At the r²SCAN+rVV10 level, a pseudomorphic Ta film on Pd(110) (3 ML thick) (remark: the program warned about an electronic state; the slab's magnetism may be an artefact) shows a WF of 3.97 eV, a min. distance, first deposited layer to substrate palladium atoms of 2.70 Å, a Bader charge per atom in the first layer of 0.80 e, an unsigned Hirshfeld spin moment per atom in the outermost layer of 0.46 Bohr magnetons and a surface-layer d-band centre with respect to the Fermi level of 0.92 eV.

At the rev-vdW-DF2 level, an adlayer of CH3C on N-terminated ε-TaN(10-11) (1.12 nm² cell) (remark: the surface itself rearranges) shows a work function at a coverage of 10.7 per nm² of 2.90 eV and a layer-averaged Bader charge of the adsorbates at a surface density of 10.7 nm⁻² of -0.29 e.

According to RPBE on rescaled r²SCAN geometries, an unsupported Ø 0.76 nm nanowire with [001] axial orientation, made of PtSi in Pnma, #62 (18 atoms per unit cell, composition Pt9Si9) (remark: this method missed its lab check on elements' work functions; partly reconstructed from the ideal cut; counted from a Fermi level inside its gap) has a work function Φ of 4.56 eV.

According to rev-vdW-DF2, an overlayer of NO on Si-terminated TiSi(210) (b < c < a setting) (in-plane cell area 0.97 nm²) (remark: at best metastable in rev-vdW-DF2) has a work function at a coverage of 5.1 per nm² of 6.03 eV, a layer-averaged Bader charge of the adsorbates at a surface density of 5.1 nm⁻² of -1.65 e, a work function at a coverage of 6.2 per nm² of 6.13 eV and a layer-averaged Bader charge of the adsorbates at a surface density of 6.2 nm⁻² of -1.64 e.

According to PBEsol on rescaled r²SCAN geometries, an unsupported Ø 0.82 nm nanowire with [110] axial orientation, made of Ir in Fm-3m, #225 (10 atoms/cell) (remark: this method missed its lab check on elements' work functions) has a work function Φ of 5.32 eV.

At the r2SCAN meta-GGA level, a freestanding 3.04 nm thick membrane with (110) surface orientation, made of NiAl in Pm-3m, #221 (15-atomic-layer slab, ordered N adsorption on the top side at a coverage of 8.6 × 10¹⁴ atoms/cm²) (remark: this method missed its lab check on elements' work functions; the adsorbed layer is unstable against desorbing as molecules) shows a mean work function φ (upper and lower surfaces) of 5.35 eV.

At the r²SCAN+rVV10 level, the Pt(111) surface carrying 3.7 adsorbed chlorine atoms per nm², with no termination before adsorption (surface area of 0.80 nm² per cell) (remark: r2SCAN+rVV10's magnetism here may be an artefact; this method missed its lab check on level shifts) shows a WF of 5.62 eV and a work function shift with respect to the unmodified surface of -0.17 eV.

At the r2SCAN meta-GGA level, a freestanding 4.01 nm thick membrane with (110) surface orientation, made of Mo in Im-3m, #229 (thickness of 18 atomic planes) (remark: this method missed its lab check on elements' work functions) shows a work function Φ of 4.55 eV.

According to rev-vdW-DF2, an adlayer of CH3O on Ni/Si-terminated NiSi(111) (1.16 nm² cell) (remark: the surface itself rearranges; at best metastable in rev-vdW-DF2; may be far too high, as forms that rebuild the surface were set aside) has a work function at a coverage of 12.1 per nm² of 2.71 eV and a layer-averaged Bader charge of the adsorbates at a surface density of 12.1 nm⁻² of -0.83 e.

At the RPBE on rescaled r²SCAN geometries level, a free-standing 1.66 nm diameter [100] nanowire of NiSi2 in Fm-3m (90 atoms per repeat, as Ni30Si60) (remark: this method missed its lab check on elements' work functions) shows a work function Φ of 4.57 eV.

According to rev-vdW-DF2, N adlayer on IrSi(011) with Si termination, indexed with b < a < c (in-plane cell area 1.57 nm²) (remark: the surface itself rearranges) has a work function at a coverage of 7.6 per nm² of 5.57 eV and a layer-averaged Bader charge of the adsorbates at a surface density of 7.6 nm⁻² of -1.70 e.

At the r²SCAN+rVV10 level, pseudomorphic Au on Rh(100) (3 monolayers) shows a WF of 5.36 eV, a min. distance, first deposited layer to substrate rhodium atoms of 2.86 Å, a Bader charge per atom in the first layer of -0.08 e, an unsigned Hirshfeld spin moment per atom in the outermost layer of 0.00 Bohr magnetons and a surface-layer d-band centre with respect to the Fermi level of -3.71 eV.

At the PBEsol on rescaled r²SCAN geometries level, a free-standing 0.73 nm thick (100) film of RuSi in Pm-3m (5 atomic layers, both faces Si-terminated) (remark: this method missed its lab check on elements' work functions) shows a work function Φ of 5.13 eV.

According to r²SCAN+rVV10, a pseudomorphic Os film on Ag(111) (2 ML thick) has a WF of 5.07 eV, a min. distance, first deposited layer to substrate silver atoms of 2.88 Å, a Bader charge per atom in the first layer of 0.05 e, an unsigned Hirshfeld spin moment per atom in the outermost layer of 0.00 Bohr magnetons and a surface-layer d-band centre with respect to the Fermi level of -1.77 eV.

According to rev-vdW-DF2, a layer of NH2 adsorbed on the silicon/titanium-terminated (131) face of TiSi2 in the C54 structure (indexed with a < b < c) (in-plane cell area 1.11 nm²) (remark: lies above a mixture of thinner and denser layers in rev-vdW-DF2) has a work function at a coverage of 12.7 per nm² of 2.68 eV and a layer-averaged Bader charge of the adsorbates at a surface density of 12.7 nm⁻² of -0.72 e.

According to rev-vdW-DF2, the CH3O* adlayer on Mo–Si-terminated tetragonal MoSi2(110) (in-plane cell area 1.25 nm²) (remark: the surface itself rearranges; may be far too high, as forms that rebuild the surface were set aside) has a work function at a coverage of 12.0 per nm² of 2.74 eV and a layer-averaged Bader charge of the adsorbates at a surface density of 12.0 nm⁻² of -0.78 e.